First-principles data

Within hybrid DFT (HSE06), GaTlF6 in No. 148 is found to have a calculated smallest valence-to-conduction band gap at the same k-point of 5.038 eV. LiAg2AsTeSe3 in No. 1 was studied in DFT (r2SCAN), where its conduction-band effective mass equals 0.16 m₀. Within MEAM (force field), PdY in No. 63 (-2.4% [010] uniaxial strain) is found to have an E_strained − E_unstrained of 7.965 meV atom⁻¹ and a uniaxial stress σ (positive in tension) of -4.973 GPa. Within PET-OMAD-S+D3(BJ) (machine-learned potential), MoSTe in R3m (+1% biaxial strain in the (0001) plane) is found to have a volume of 19.3 Å3/atom.